Calculated properties

We ran r2SCAN on Co₉AgCu₂ in P-1 (P-1 ordering, 67% unlike pairs) and found that its net spin moment is 1.41 Bohr magnetons per atom. When Fe₃GeO₄ in I-42m (under an applied pressure of 6 GPa) is calculated with LDA+U (remark: not the ground state), the net spin moment is 1.50 Bohr magnetons per atom.